Simulation summary

hexagonal strontium gold silicide SrAuSi (space group P-6m2, #187) | HSEsol | B0: 69 GPa
monoclinic Ag2BiAsO6 (space group C2, #5) | PBEsol | cell volume per atom: 13.6 A^3/atom
monoclinic Sr2ZnAl3 intermetallic (space group Cm, #8) | PBEsol | minimum optical phonon frequency ω_min at the Γ point (imaginary modes negative): 89.96 cm⁻¹ | electron-phonon coupling constant λ: 0.336 | mean free path of electrons at room temperature: 7.030 nm
rhombohedral TiSiC2 (space group R3m, #160), at 6 GPa | PET-OMat-S (machine-learned potential) | cell volume per atom: 11.5 A^3/atom
triclinic barium copper oxide BaCuO4 (space group P-1, #2) | HSE06 | calculated VBM–CBM gap: 2.31 eV
MoRhCu2 (space group P4/mmm), on the lattice of TiRhCu2 | HSE06 | density of states within about 0.2 eV of the Fermi energy: 0.841 states/eV per atom | mean magnitude of the group velocity on the Fermi surface: 3.754 10⁵ m/s
tetragonal Cd2SnSiP4 (space group I-4, #82), +1.2% biaxial strain in the (110) plane | mBEEF | cell volume per atom: 23.7 A^3/atom
hexagonal titanium niobium aluminum carbide TiNb4AlC2 (space group P-6m2, #187) | r²SCAN+SOC | cell volume per atom: 14.9 A^3/atom
orthorhombic lead titanium oxide PbTi2O5 (space group Pmmn, #59), at 3 GPa | r2SCAN | minimum optical phonon frequency ω_min at the Γ point (imaginary modes negative): 38.52 cm⁻¹ | average high-frequency dielectric constant: 5.537 | directionally averaged long-wavelength refractive index: 2.353
Hf2N (space group R-3m) | HSE06 (remark: doubtful: it includes the strain energy of another functional's geometry) | energy difference ΔE with respect to the P-3m1 phase: 113.6 meV atom⁻¹
monoclinic Ge2BiSbTe5 (space group Cm, #8) | PBEsol | minimum optical phonon frequency ω_min at the Γ point (imaginary modes negative): -43.18 cm⁻¹
D03 Fe3Al, +2.4% biaxial strain in the (111) plane | MEAM (force field) (remark: without LO-TO splitting) | top zone-centre optical mode: 350 cm⁻¹
BaCaAs2 (space group P-6m2), +1% uniaxial strain along [1-100] | SG4 | strain energy per atom: 0.505 meV atom⁻¹ | applied uniaxial stress (σ > 0 for tension): 0.561 GPa
Y2C electride (space group R-3m) | r2SCAN | density of states within about 0.2 eV of the Fermi energy: 0.760 states/eV per atom | mean magnitude of the group velocity on the Fermi surface: 2.258 10⁵ m/s
orthorhombic GaAlTeS2 (space group Cmc21, #36) | r²SCAN+D3(BJ) | heat of formation: -0.81 eV/atom
orthorhombic hafnium zirconium molybdenum silicide Hf2ZrMoSi2 (space group Fmm2, #42) | r²SCAN+SOC | heat of formation: -0.65 eV/atom